First-principles data

PbCl₄ (C2/c), 1.5 GPa by G0W0+BSE -> EB of the lowest-lying direct exciton 0.858 eV, EX (lowest bright state) 3.043 eV, 589 nm refractive index with excitonic contributions included 2.050
AlNbO₄ (Pnc2) by HSE06+BSE -> EB of the lowest-lying direct exciton 0.879 eV, EX (lowest bright state) 3.993 eV, 589 nm refractive index with excitonic contributions included 2.300
WO₂F₂ (Pmc2₁) by HSE06+BSE -> EB of the lowest-lying direct exciton 1.927 eV, 589 nm refractive index with excitonic contributions included 1.795
SrCO3 (C2/m) by HSE06+BSE -> EB of the lowest-lying direct exciton 2.152 eV, 589 nm refractive index with excitonic contributions included 1.734 [measured: SrCO3 (aragonite type, Pnma): refractive index 1.62 (average over the principal directions)]
CsLiGeF₆ (P312) by HSE06+BSE -> EB of the lowest-lying direct exciton 3.025 eV, EX (lowest bright state) 6.406 eV, 589 nm refractive index with excitonic contributions included 1.488
LuScSi₂O₇ (C2) by HSE06+BSE (remark: doubtful) -> EB of the lowest-lying direct exciton 1.263 eV, EX (lowest bright state) 5.566 eV, 589 nm refractive index with excitonic contributions included 1.869
NaAg₃Cl₃Br (P4/mmm) by HSE06+BSE -> EB of the lowest-lying direct exciton 0.508 eV, 589 nm refractive index with excitonic contributions included 2.144
Sr₂GaNbO₆ (I4/m) by HSE06+BSE -> EB of the lowest-lying direct exciton 0.857 eV, 589 nm refractive index with excitonic contributions included 2.200